Simulation summary

HSE06 on r²SCAN geometries run on amorphous InGaZnO4, H atom (neighbours Ga at 1.55 Å (which has 3 O); nearest O at 2.71 and 2.74 Å) at an O vacancy holding one H (charge -1; as H on metal; the missing O was bonded to 2 Ga and 1 Zn; nearest metals Ga at 1.6 Å, Zn at 1.6 Å, Ga at 1.9 Å, Zn at 3.6 Å and Ga at 3.8 Å) (remark: such values missed their lab check, which had only other elements; a learned potential made the glass; metals trap two of the electrons, and in HSE06 such forms are almost never as stable as charge +1; includes a lasting rearrangement of the glass) finished: C_Q (e²qQ/h) of ²H = 0.080 MHz, EFG asymmetry parameter η = 0.01